Crystal	System	Functional	Remark	Result
wurtzite AlN	B_{Al}–Be_{Al} complex, charge -1, atom: Be with 4 N at 1.79 to 1.98 Å, part of the defect	r²SCAN ΔSCF	such values missed their lab check, which had only other elements	Be 1s core-level binding energy shift relative to substitutional Be on the Al site in charge state -1 0.15 eV
hexagonal BN	Be_{B}–H_{i} complex, at the measured lattice, charge 0, atom: Be with 3 N at 1.53 to 1.65 Å, part of the defect	PBEsol ΔSCF on r²SCAN geometries	such values missed their lab check, which had only other elements	Be 1s core-level binding energy shift relative to substitutional Be on the B site in charge state -1 2.05 eV